DFT results

With DFT-r2SCAN, we obtain for Cr2TaO6 [P42/mnm] a mean atomic volume of 10 Å^3/atom.